Calculated properties

Task: estimate the RPBE result for a 6-atom Cu cluster on TiN(111), with a full layer of F in the places of the next N (lowest form found, unreacted with the surface) (remark: the same calculation in r2SCAN+rVV10 missed its lab check; an idealized termination).
Answer: binding energy per atom against isolated adatoms (positive if bound) 1.70 eV, energy per atom relative to the bulk metal 1.34 eV, binding energy per atom against free atoms (positive if bound) 1.70 eV, energy to split into adsorbed clusters of 4 and 2 atoms 2.46 eV and energy to split into adsorbed clusters of 3 and 3 atoms 2.98 eV

Q: What does DFT (PBEsol) give for a 4-atom Cu cluster on Si(110), with one H on each top Si atom (lowest form found, unreacted with the surface) (remark: the same calculation in r2SCAN+rVV10 missed its lab check; rests on an intact structure that is metastable against reacting with the surface)?
A: The binding energy per atom against isolated adatoms (positive if bound) is 0.46 eV, the energy per atom relative to the bulk metal is 1.48 eV, the binding energy per atom against free atoms (positive if bound) is 2.59 eV and the energy to split into adsorbed clusters of 2 and 2 atoms is 1.55 eV.

Q: What does DFT (PBEsol) give for a 4-atom Ta cluster on hydroxylated α-Al2O3(0001), with 15.3 bridging OH per nm² (lowest form found, unreacted with the surface) (remark: the same calculation in r2SCAN+rVV10 missed its lab check; rests on an intact structure that is metastable against reacting with the surface)?
A: The binding energy per atom against isolated adatoms (positive if bound) is 3.73 eV, the energy to detach one atom as an isolated adatom is 5.86 eV, the energy per atom relative to the bulk metal is 3.57 eV, the binding energy per atom against free atoms (positive if bound) is 5.36 eV and the energy to split into adsorbed clusters of 2 and 2 atoms is 6.36 eV.

Q: What does DFT (PBEsol) give for Ru_5 cluster on the clean distorted cubic TaN(100) surface (most stable cluster geometry obtained, surface reaction not included) (remark: the same calculation in r2SCAN+rVV10 missed its lab check; rests on an intact structure that is metastable against reacting with the surface; a soft, vacancy-free slab, unlike the real crystal)?
A: The binding energy per atom against isolated adatoms (positive if bound) is 0.71 eV and the energy to detach one atom as an isolated adatom is 1.29 eV.

Task: estimate the rev-vdW-DF2 result for 2-atom Au cluster on α-cristobalite SiO2(101) with 4.9 F per 100 Å² (most stable cluster geometry obtained, surface reaction not included) (remark: the same calculation in r2SCAN+rVV10 missed its lab check).
Answer: binding energy per atom against isolated adatoms (positive if bound) 1.21 eV, energy to detach one atom as an isolated adatom 2.42 eV, energy per atom relative to the bulk metal 1.97 eV and binding energy per atom against free atoms (positive if bound) 1.40 eV

Task: estimate the r²SCAN+rVV10 result for Mo_3 cluster adsorbed on a freestanding MoS2 monolayer with a top-side S vacancy concentration of 1/16 (most stable cluster geometry obtained, surface reaction not included) (remark: this method missed its lab check; each separated part has a vacancy of its own; rests on an intact structure that is metastable against reacting with the surface; the flat form isn't level).
Answer: binding energy per atom against isolated adatoms (positive if bound) -0.20 eV and energy to detach one atom as an isolated adatom -0.50 eV